According to r²SCAN+rVV10, a surface N atom (bonded to 2 H and Si, and to B of the adsorbate; 0.9 Å below the adsorbate-free surface's top heavy atom) beside reacted B2H6 (rearranged) on amorphous Si₃N₄ slab terminated by NH₂ (4.3 nm⁻²) and NH (4.3 nm⁻²) (areal coverage of 0.86 per square nanometer) (remark: one small patch, and a learned potential made the glass; the surface is metastable, as it has a lower form; other products may be lower) has a N-H bond distance of 1.02 Å, a N-Si bond distance of 1.84 Å and a bond length between surface N and adsorbate B of 1.60 Å.